PBEsol gives BaTi2Sb2S (space group P4/mmm) (+1.6% uniaxial strain along [001], other dimensions held) an average nearest-neighbor distance of 2.686 Å, a min. Ti–1NN distance of 2.337 Å and a longest Ti bond length in the first coordination shell of 2.337 Å.
PBEsol predicts that In2AlSb2As (space group #44) (on the lattice of In2GaSb2As) has an average nearest-neighbor distance of 2.612 Å and a ⟨dNN⟩ (Al site, 4-fold coordination) of 2.597 Å.
PBE predicts that Cu2In (space group #194) (on the lattice of Au2In) has an average nearest-neighbor distance of 2.832 Å and a d_avg (Cu site to first-shell neighbours) of 3.068 Å.
PBEsol predicts that Ga3NPAs (space group #8) (+1% biaxial strain in the (001) plane, other dimensions held) has an average nearest-neighbor distance of 2.125 Å, a min. P–1NN distance of 2.339 Å and a longest P bond length in the first coordination shell of 2.399 Å.
PBE predicts that CrMoB4 (space group #187) (on the lattice of WMoB4) has an average nearest-neighbor distance of 1.938 Å and a ⟨dNN⟩ (Cr site, 10-fold coordination) of 2.290 Å.
LDA predicts that Nb4ZrN5 (space group #166) (on the lattice of Nb4TaN5) has an average nearest-neighbor distance of 2.170 Å and a ⟨dNN⟩ (Zr site, 6-fold coordination) of 2.221 Å.
PBE gives Mo4CP2 (space group #189) (on the lattice of V4CP2) an average nearest-neighbor distance of 2.143 Å and a d_avg (Mo site to first-shell neighbours) of 2.074 Å.
PBE predicts that Pt3PdSi4 (space group #6) (+2% uniaxial strain along [100], other dimensions held) has an average nearest-neighbor distance of 2.452 Å, a min. Si–1NN distance of 2.440 Å and a longest Si bond length in the first coordination shell of 2.921 Å.
PBE+D3(BJ) predicts that WNb3S7Se (space group #156) (+1% biaxial strain in the (0001) plane, other dimensions held) has an average nearest-neighbor distance of 2.468 Å, a min. S–1NN distance of 2.440 Å and a longest S bond length in the first coordination shell of 2.470 Å.
LDA predicts that a freestanding sheet of PbO has an average nearest-neighbor distance of 2.290 Å, a thickness between the outermost atoms of 2.393 Å, an a of 3.906 Å and a ⟨dNN⟩ (Pb site, 4-fold coordination) of 2.290 Å.
PBEsol gives a freestanding sheet of SnGeBi4Te8 (+2% uniaxial strain in its plane, at right angles to a shortest lattice vector, other dimensions held) an average nearest-neighbor distance of 3.014 Å, a thickness between the outermost atoms of 11.14 Å, a min. Te–1NN distance of 2.798 Å and a longest Te bond length in the first coordination shell of 3.313 Å.
PBEsol predicts that purple plague (AuAl2) (space group #225) (on the lattice of AuGa2) has an average nearest-neighbor distance of 2.635 Å and a ⟨dNN⟩ (Al site, 4-fold coordination) of 2.635 Å.
PBEsol gives a freestanding sheet of ordered NbS0.5Se1.5 an average nearest-neighbor distance of 2.513 Å, a thickness between the outermost atoms of 3.399 Å, an a of 3.391 Å, a lattice parameter b of 5.881 Å and a ⟨dNN⟩ (Nb site, 6-fold coordination) of 2.556 Å.
PBE predicts that CoPt (space group #221) (on the lattice of CoTi) has an average nearest-neighbor distance of 2.585 Å and a ⟨dNN⟩ (Pt site, 8-fold coordination) of 2.585 Å.
PBEsol predicts that zinc-blende GaSb (space group #216) (+3% uniaxial strain along [001], other dimensions held) has an average nearest-neighbor distance of 2.673 Å, a min. Sb–1NN distance of 2.673 Å and a longest Sb bond length in the first coordination shell of 2.673 Å.
PBE predicts that TaVO5 (space group I4mm) (on the lattice of TaNbO5) has an average nearest-neighbor distance of 1.879 Å and a ⟨dNN⟩ (V site, 5-fold coordination) of 1.872 Å.
PBEsol predicts that ZrTiO4 (space group Pmn21) (+6.75% shear strain between [100] and [010]) has an average nearest-neighbor distance of 1.884 Å, a min. O–1NN distance of 1.791 Å and a longest O bond length in the first coordination shell of 2.111 Å.
PBE gives NbRuSb (space group F-43m) (on the lattice of NbCoSb) an average nearest-neighbor distance of 2.586 Å and a ⟨dNN⟩ (Ru site, 8-fold coordination) of 2.586 Å.
LDA gives Ga2AlN3 (space group #156) (+2.4% uniaxial strain along [11-20], other dimensions held) an average nearest-neighbor distance of 1.913 Å, a min. Ga–1NN distance of 1.929 Å and a longest Ga bond length in the first coordination shell of 1.952 Å.
PBE predicts that GeSiO4 (space group Cmmm) (+1.5% shear strain between [010] and [100]) has an average nearest-neighbor distance of 1.824 Å, a min. Si–1NN distance of 1.809 Å and a longest Si bond length in the first coordination shell of 1.821 Å.
PBE predicts that Hf2SeSF4 (space group #123) (+5.4% shear strain between [001] and [110]) has an average nearest-neighbor distance of 2.178 Å, a min. S–1NN distance of 2.419 Å and a longest S bond length in the first coordination shell of 2.425 Å.
PBEsol predicts that HfZr2O6 (space group #5) (+2.4% uniaxial strain along [100], other dimensions held) has an average nearest-neighbor distance of 1.955 Å, a min. O–1NN distance of 1.948 Å and a longest O bond length in the first coordination shell of 1.970 Å.
PBEsol predicts that Ta2TiC3 (space group #12) (-4.5% uniaxial strain along [100], other dimensions held) has an average nearest-neighbor distance of 2.091 Å, a min. C–1NN distance of 2.062 Å and a longest C bond length in the first coordination shell of 2.224 Å.
PBE predicts that a freestanding sheet of ZrSnS2Se2 (+1% biaxial strain in its plane) has an average nearest-neighbor distance of 2.640 Å, a thickness between the outermost atoms of 3.200 Å, a min. Zr–1NN distance of 2.579 Å and a longest Zr bond length in the first coordination shell of 2.786 Å.